First-principles data

Formula & Space group & Case & Theory & Remark & Result \\
\hline
anatase TiO2 & I41/amd & Al on Ti's site next to Y on Ti's site, charge -1, spin 1/2, about Cs symmetry & DD-PBE0 on HSE06 geometries & this charge is never the stable one & spin population summed over all Al atoms -0.01 electrons; spin population summed over all O atoms 1.03 electrons; spin population summed over all Ti atoms -0.03 electrons; spin population summed over all Y atoms 0.00 electrons \\
α-aluminum oxide & - & Y–Zn complex (Y$_\text{Al}$–Zn$_\text{Al}$), q = +1, S = 1, approximate C1 symmetry & r²SCAN on HSE06 geometries & - & spin population summed over all Al atoms -0.04 electrons; spin population summed over all O atoms 1.99 electrons; spin population summed over all Y atoms 0.01 electrons; spin population summed over all Zn atoms 0.04 electrons \\
4H-silicon carbide & P6$_3$mc, #186 & Al–Be complex (Al$_\text{Si}$–Be$_\text{Si}$), 4H phase, S = 1/2 center at the Si h site and Si k site, net charge 0 e, local symmetry close to Cs & HSE06 & the ground state is unsure; may be spin-contaminated & spin population summed over all Al atoms -0.03 electrons; spin population summed over all Be atoms 0.11 electrons; spin population summed over all C atoms 0.88 electrons; spin population summed over all Si atoms 0.04 electrons \\
wurtzite AlN & P63mc & Be on Al's site next to Zn on Al's site, charge -1, spin 1/2, about Cs symmetry & HSE06 & - & spin population summed over all Al atoms 0.01 electrons; spin population summed over all Be atoms -0.01 electrons; spin population summed over all N atoms 0.95 electrons; spin population summed over all Zn atoms 0.05 electrons \\
o-hafnia & Pca2$_1$, #29 & Al–F complex (Al$_\text{Hf}$–F$_\text{O}$), charge state +1, total spin 1/2, O site with CN = 3 (avg. O–Hf 2.10 Å), point group ≈ C1 & HSE06 & a lower, rearranged state exists; the electron may be partly the host's own & spin population summed over all Al atoms -0.01 electrons; spin population summed over all F atoms 0.00 electrons; spin population summed over all Hf atoms -0.01 electrons; spin population summed over all O atoms 1.03 electrons \\
zircon-type hafnium silicate & - & Al–La complex (Al$_\text{Si}$–La$_\text{Hf}$), spin-1/2 center with charge -1 and roughly C1 symmetry & HSE06 & - & spin population summed over all Al atoms -0.01 electrons; spin population summed over all Hf atoms -0.02 electrons; spin population summed over all La atoms 0.01 electrons; spin population summed over all O atoms 1.02 electrons; spin population summed over all Si atoms 0.00 electrons \\
bixbyite yttria & - & Al–Al complex (Al$_\text{Y}$–Al$_\text{Y}$), q = -1, S = 1/2, 6-fold and 6-fold coordinated Y sites with mean O–Y distances of 2.28 and 2.28 Å, approximate C1 symmetry & DD-PBE0 on HSE06 geometries & - & spin population summed over all Al atoms 0.01 electrons; spin population summed over all O atoms 0.38 electrons; spin population summed over all Y atoms 0.62 electrons \\
magnesium oxide & - & Al–H complex (Al$_\text{Mg}$–H$_\text{i}$), q = +1, S = 1/2, approximate Cs symmetry & PBEsol on HSE06 geometries & this charge is never the stable one & spin population summed over all Al atoms 0.01 electrons; spin population summed over all H atoms 0.45 electrons; spin population summed over all Mg atoms 0.04 electrons; spin population summed over all O atoms 0.50 electrons \\
quartz-type germania & - & Al–Si complex (Al$_\text{Ge}$–Si$_\text{Ge}$), q = +1, S = 1, approximate C1 symmetry & PBEsol on HSE06 geometries & - & spin population summed over all Al atoms -0.01 electrons; spin population summed over all Ge atoms -0.02 electrons; spin population summed over all O atoms 2.04 electrons; spin population summed over all Si atoms -0.01 electrons \\
zircon (ZrSiO$_4$) & - & Al at the Si position, q = +1, S = 1, approximate C2 symmetry & HSE06 & a lower, rearranged state exists & spin population summed over all Al atoms -0.01 electrons; spin population summed over all O atoms 2.05 electrons; spin population summed over all Si atoms -0.01 electrons; spin population summed over all Zr atoms -0.04 electrons \\
silicon & - & Al–Te complex (Al$_\text{Si}$–Te$_\text{Si}$), charge state 0, total spin 1/2, approximate point group C3v & DD-PBE0 on HSE06 geometries & the cell is far too small for this state & spin population summed over all Al atoms 0.02 electrons; spin population summed over all Si atoms 0.96 electrons; spin population summed over all Te atoms 0.03 electrons \\
ordered Hf$_{0.5}$Zr$_{0.5}$O$_2$ & Pc, #7 & Al–F complex (Al$_\text{Zr}$–F$_\text{O}$), spin-1/2 center of approximate C1 symmetry in the -1 charge state, on the O site bonded to 1 Hf and 2 Zr (mean bond length 2.11 Å), polar o-phase, Hf and Zr ordered on alternate (001) planes & PBEsol on HSE06 geometries & - & spin population summed over all Al atoms 0.00 electrons; spin population summed over all F atoms 0.05 electrons; spin population summed over all Hf atoms 0.19 electrons; spin population summed over all O atoms 0.29 electrons; spin population summed over all Zr atoms 0.48 electrons \\
h-BN & P63/mmc & Al on B's site next to N on B's site, at the measured lattice, charge -1, spin 1/2, about C1 symmetry & DD-PBE0 on HSE06 geometries & this charge is never the stable one; a lower, rearranged state exists & spin population summed over all Al atoms 0.25 electrons; spin population summed over all B atoms 0.47 electrons; spin population summed over all N atoms 0.28 electrons \\